Formula  Symmetry  System  Theory  Remark  Electron band mass [m0]
rhombohedral Ge4S3SnTe2  R3m  under biaxial strain of +2.4% in the (0001) plane  r²SCAN  -  0.28
trigonal Br6CaSbTl  P312  -  HSE06  doubtful  1.05
triclinic C3H5N9  P-1  -  LDA  -  2.39
CaPbTe2  P4/mmm  on the lattice of CaSnTe2  TASK  -  0.16
trigonal C5Si4Zr  P3m1  -  PBEsol  -  0.68
rhombohedral CdCr2GeO6  R3  in the CdCr2SnO6 lattice  PBEsol  -  1.35
trigonal ordered CdS0.5Se0.5  P3m1  -  PBEsol  -  0.08
orthorhombic F7InKTl  Immm  Imm2 ordered phase, 100% dissimilar pairs  r²SCAN  -  0.50
Tl2SrZn2S4  C2/m  -  vdW-DF2  -  0.25
Na2TlPS4  I-42m  -  MS2  doubtful  0.58
hexagonal AgCuO4Y2  P-6m2  -  LDA  -  0.77
RbTlAu2I4  I222  -  r²SCAN  doubtful  1.08